tetragonal Y5 Zn3 [P4/mmm, No. 123] by r2SCAN meta-GGA → magnetic moment 0.0 μB per atom
MnBrCl2 [C2/m] by r²SCAN+U+rVV10 → magnetic moment 0.0 μB per atom